Calculated properties

Formula, Symmetry, System, Theory, Result
HfMoN2, P-6m2, +1% biaxial strain in the (0001) plane, PBE, lattice strain Δd/d0 of the (0001) planes -0.827 %
Hf2ZrTiN4Br4, -, sheet, HSE06, "calculated direct gap Eg,dir 2.519 eV"